HSE06 run on baddeleyite (zirconium oxide), Cd replacing Zr (CdZr), charge -1, spin 1/2, about C1 symmetry, nucleus: Zr with 7 O at 2.10 to 2.17 Å, 2.1 Å from the atom with the most spin (remark: this charge is never the stable one; the isotropic part is numerically unsure by about 3 MHz; the isotropic part lacks core polarization) finished: ⁹¹Zr isotropic hyperfine coupling constant = 12.8 MHz